With DFT (r2SCAN), we obtain for a neutral Zr vacancy (VZr) (14-fold site) in Zr3PtN (No. 63) (30-atom simulation cell, with respect to the elemental phases) a formation energy of 3.97 eV.

With PET-OMat-S (machine-learned potential), we obtain for a neutral vanadium vacancy (Vac_{V}) in VHf2TaC4 (No. 166) (32-atom simulation cell, with respect to the elemental phases) a formation energy of 6.14 eV.

Calculations on a neutral Al vacancy (VAl) (next to 3 Al, 4 Pt and 3 Ru) in Ru3Pt4NiAl4 (No. 8) (36-atom simulation cell, with respect to the elemental phases) with AM05 (remark: doubtful: it includes the strain energy of another functional's geometry) yield a formation energy of 1.33 eV.

Calculations on a neutral O vacancy (VO) (site 2 of 4) in CdZn6O7 (No. 44) (28-atom simulation cell, with respect to the elemental phases) with r2SCAN+D3(BJ) yield a formation energy of 4.24 eV.

Calculations on a neutral C vacancy (VC) (site 3 of 4) in Hf2ZrC3 (No. 164) (36-atom simulation cell, with respect to the elemental phases) with DFT (r2SCAN) yield a formation energy of 1.29 eV.

Calculations on a neutral Fe vacancy (VFe) (site 2 of 4) in Ti3Fe8Al (No. 160) (36-atom simulation cell, with respect to the elemental phases) with SevenNet-l3i5 (machine-learned potential) yield a formation energy of 1.58 eV.

Calculations on a neutral native Sn interstitial (Sn_{i}) in SnSi2Ge3 (No. 9) (36-atom simulation cell, with respect to the elemental phases) with DFT (LDA) (remark: doubtful: it includes the strain energy of another functional's geometry) yield a formation energy of 3.25 eV.

With DFT (LDA), we obtain for a neutral As vacancy (VAs) in CaAsP2 (No. 2) (32-atom simulation cell, with respect to the elemental phases) (remark: doubtful: it includes the strain energy of another functional's geometry) a formation energy of 1.28 eV.

Calculations on the neutral H interstitial (H_{i}) in Ra2MnF6 (No. 164) (27-atom simulation cell, with respect to the elemental phases) with LAK (remark: doubtful: it includes the strain energy of another functional's geometry) yield a formation energy of 2.72 eV.

Calculations on a neutral Cs vacancy (VCs) (next to 2 As, 4 Ca, 4 Cs and 4 P) in ordered CsCaP0.5As0.5 (No. 99) (48-atom simulation cell, with respect to the elemental phases) with DFT (LDA) (remark: doubtful: it includes the strain energy of another functional's geometry) yield a formation energy of 2.51 eV.

With r2SCAN+D3(BJ), we obtain for a neutral H interstitial in BeZnTe2 (P-4m2) (32-atom cell, from the pure elements) a formation energy of 1.83 eV.

Calculations on a neutral Ta-on-Nb antisite defect (TaNb) in TiTaNb2Co8 (No. 115) (24-atom simulation cell, with respect to the elemental phases) with DFT (r2SCAN) yield a formation energy of -0.12 eV.

Calculations on a neutral Zr-on-Ni antisite defect (ZrNi) in Zr4NiCu (No. 97) (24-atom simulation cell, with respect to the elemental phases) with DFT (PBEsol) yield a formation energy of 1.96 eV.

Calculations on a neutral Te-on-Se antisite defect (TeSe) in Nb4GaTe6Se2 (No. 44) (26-atom simulation cell, with respect to the elemental phases) with DFT (PBEsol) yield a formation energy of 0.79 eV.

With MS1, we obtain for a neutral Sb vacancy (VSb) (site 1 of 3) in ordered In0.5Al0.5P0.25Sb0.75 (No. 6) (32-atom simulation cell, with respect to the elemental phases) (remark: doubtful: it includes the strain energy of another functional's geometry) a formation energy of 1.38 eV.

Calculations on a neutral O vacancy (VO) (next to 2 Sn and 2 Zn) in Sn2ZnO3 (No. 59) (24-atom simulation cell, with respect to the elemental phases) with rVV10 yield a formation energy of 3.58 eV.

With PET-MAD-S 1.6 (machine-learned potential), we obtain for a neutral Mo-on-Hf antisite defect (MoHf) (8-fold site) in Hf5Mo5Ge6 (No. 150) (32-atom simulation cell, with respect to the elemental phases) a formation energy of 1.10 eV.

With vdW-DF2, we obtain for a neutral P vacancy (VP) (next to 2 Sc and 4 Y) in Y4ScP5 (No. 87) (30-atom simulation cell, with respect to the elemental phases) (remark: doubtful: it includes the strain energy of another functional's geometry) a formation energy of 3.18 eV.

Calculations on a neutral P vacancy (VP) in Y8GaP3Se4 (No. 166) (32-atom simulation cell, with respect to the elemental phases) with r2SCAN+SOC (remark: doubtful: it includes the strain energy of another functional's geometry) yield a formation energy of 4.51 eV.

With DFT (PBEsol), we obtain for a neutral C vacancy (site 1 of 4) in Hf2Ti6C5 (Cm) (26-atom cell, from the pure elements) a formation energy of 3.00 eV.

Calculations on a neutral Te vacancy (site 1 of 4) in CdHg5Se2Te4 (Cm) (36-atom cell, from the pure elements) with hybrid DFT (HSE06) (remark: doubtful: it includes the strain energy of another functional's geometry) yield a formation energy of 1.35 eV.

Calculations on a neutral Ag vacancy (VAg) (5-fold site) in SrAg4 (No. 139) (Ag-rich environment, 25 atoms per supercell) with WC (remark: doubtful: it includes the strain energy of another functional's geometry) yield a formation energy of 0.75 eV.

With DFT (PBEsol), we obtain for a neutral Cr vacancy (VCr) in CrCuAl2 (No. 123) (32-atom simulation cell, with respect to the elemental phases) a formation energy of 0.00 eV.

Calculations on a neutral Sb vacancy (VSb) (site 2 of 4) in In5Al2Sb7 (No. 44) (28-atom simulation cell, with respect to the elemental phases) with DFT (r2SCAN) yield a formation energy of 3.33 eV.

With DFT (LDA), we obtain for a neutral Al-on-Zn antisite defect (AlZn) (next to 2 Al and 10 Zn) in Zn7Al (No. 225) (Al-rich environment, 32 atoms per supercell) (remark: doubtful: it includes the strain energy of another functional's geometry) a formation energy of -0.01 eV.

With DFT (r2SCAN), we obtain for the neutral H interstitial (H_{i}) in ZnO (No. 160) (O-rich environment, 32 atoms per supercell) a formation energy of 1.54 eV.

With DFT (PBEsol), we obtain for a neutral P-on-B antisite in LaCo2BP (I4mm) (25-atom cell, from the pure elements) a formation energy of -1.21 eV.

Calculations on a neutral Cu-on-Al antisite defect (CuAl) in YCu3Al2 (No. 191) (36-atom simulation cell, with respect to the elemental phases) with DFT (r2SCAN) yield a formation energy of 0.72 eV.

With hybrid DFT (HSE06), we obtain for a neutral Cd vacancy (VCd) in CsAuCdSe2 (No. 12) (30-atom simulation cell, with respect to the elemental phases) (remark: doubtful: it includes the strain energy of another functional's geometry) a formation energy of 3.60 eV.

Calculations on the neutral B interstitial (B_{i}) in Ti3GaN2 (No. 194) (48-atom simulation cell, with respect to the elemental phases) with DFT (r2SCAN) yield a formation energy of 1.32 eV.

With DFT (PBEsol), we obtain for a neutral Ag vacancy (VAg) (site 1 of 7) in AuAg14Bi (No. 38) (32-atom simulation cell, with respect to the elemental phases) a formation energy of 1.01 eV.

With DFT (PBEsol), we obtain for a neutral W vacancy (VW) in TiWB2 (No. 38) (28-atom simulation cell, with respect to the elemental phases) a formation energy of 4.48 eV.